DFT results

## ordered GaP0.2As0.6Sb0.2 (#160)
GGA-PBEsol results
G_VRH: 39.00 GPa
E_Hill: 97.84 GPa
elastic stiffness constant C11: 122.8 GPa
elastic stiffness constant C12: 42.50 GPa
elastic stiffness constant C13: 32.64 GPa
elastic stiffness constant C33: 136.1 GPa